a-S50Ge32Te18 was studied in r2SCAN (remark: a learned potential made the glass), where its static dielectric constant ε0 equals 9.22.